First-principles data

Rh4AlSi3 (space group R3) by r²SCAN → shear modulus 85.0 GPa, Young modulus 226 GPa, Poisson's ratio ν 0.33, mass density 8.30 g/cm³, modulus of hydrostatic compression 216 GPa, universal anisotropy index A^U 0.09
Cd2PdNd (space group Cmcm) by r²SCAN → electric field gradient V$_{zz}$ at Pd 12.9 ×10²¹ V/m², quadrupole asymmetry parameter for palladium 0.45, magnitude of C$_{Q}$(Pd) 206 MHz, highest NQR transition frequency for Pd 59.6 MHz, electric field gradient V$_{zz}$ at Cd -3.44 ×10²¹ V/m², quadrupole asymmetry parameter for cadmium 0.71
PbK$_{8}$Te$_{6}$ (space group I$\bar{4}$2m) by r²SCAN+rVV10 → shortest Te–Te bond length 3.10 angstrom, minimum Pb–Te interatomic distance 3.19 angstrom, minimum K–Te interatomic distance 3.54 angstrom
Cs2TlVOF5 (space group I4mm) by r²SCAN+U → minimum V–O interatomic distance 1.64 angstrom, minimum V–F interatomic distance 1.94 angstrom, minimum Tl–F interatomic distance 2.63 angstrom, minimum Cs–F interatomic distance 3.19 angstrom